Computed values

MnFe5Pt2 in P-4m2 was studied in DFT-r2SCAN, where its total magnetic moment per atom equals 2.37 μB per atom. Within r²SCAN+rVV10, RbCo2TeO6 in C2 is found to have a total magnetic moment per atom of 0.00 μB per atom.